{"formula": "CrWSb2", "sg": "P-6m2, #187", "case": "on the lattice of WMoSb2", "xc": "DFT-PBEsol", "density of states N(E) averaged over approximately EF ± 0.2 eV [states/eV per atom]": 0.839, "mean carrier speed at the Fermi energy [10⁵ m/s]": 2.270, "electron spin polarization in an energy window around EF [%]": 1.67, "maximum local spin moment [μ_B]": 2.682}
{"formula": "Ga4S3Te3", "sg": "C2/m", "xc": "rVV10", "density of states N(E) averaged over approximately EF ± 0.2 eV [states/eV per atom]": 0.308}
{"formula": "Al4Ni3Co", "sg": "R-3m, #166", "case": "+3% biaxial strain in the (0001) plane", "xc": "DFT-PBEsol", "density of states N(E) averaged over approximately EF ± 0.2 eV [states/eV per atom]": 0.524, "elastic strain energy [meV/atom]": 23.89, "average in-plane stress (σxx + σyy)/2 (tensile > 0) [GPa]": 10.56}
{"formula": "Sc2ZnSi", "sg": "P4/mmm", "case": "at 3 GPa", "xc": "DFT-PBEsol", "density of states N(E) averaged over approximately EF ± 0.2 eV [states/eV per atom]": 0.649, "mean carrier speed at the Fermi energy [10⁵ m/s]": 2.943}
{"formula": "ordered TaSi0.5Ge0.5", "sg": "Pmmm, #47", "xc": "PW91", "density of states N(E) averaged over approximately EF ± 0.2 eV [states/eV per atom]": 0.441}
{"formula": "Ta2B", "sg": "I4/mcm", "xc": "revTPSS", "density of states N(E) averaged over approximately EF ± 0.2 eV [states/eV per atom]": 0.460}
{"formula": "SnWSe4", "sg": "P-6m2, #187", "case": "+2.4% biaxial strain in the (0001) plane", "xc": "DFT-PBE", "density of states N(E) averaged over approximately EF ± 0.2 eV [states/eV per atom]": 0.264}
{"formula": "Ge4SnC3", "sg": "P3m1", "case": "+1.5% biaxial strain in the (0001) plane", "xc": "DFT-PBE", "density of states N(E) averaged over approximately EF ± 0.2 eV [states/eV per atom]": 0.208, "elastic strain energy [meV/atom]": 4.528, "average in-plane stress (σxx + σyy)/2 (tensile > 0) [GPa]": 3.089}
{"formula": "Ti4AlSi3", "sg": "I4/mmm", "xc": "DFT-PBEsol", "density of states N(E) averaged over approximately EF ± 0.2 eV [states/eV per atom]": 0.559}
{"formula": "Li3Al2", "sg": "R-3m", "xc": "PBE+D3", "density of states N(E) averaged over approximately EF ± 0.2 eV [states/eV per atom]": 0.195}
{"formula": "Zr2GaNaO6", "sg": "P4/mmm, #123", "case": "on the lattice of NaInZr2O6", "xc": "DFT-PBE", "density of states N(E) averaged over approximately EF ± 0.2 eV [states/eV per atom]": 0.486}
{"formula": "Co2RhRu", "sg": "P3m1, #156", "xc": "DFT-PBEsol", "density of states N(E) averaged over approximately EF ± 0.2 eV [states/eV per atom]": 1.053, "mean carrier speed at the Fermi energy [10⁵ m/s]": 3.653, "electron spin polarization in an energy window around EF [%]": -7.25, "maximum local spin moment [μ_B]": 1.673}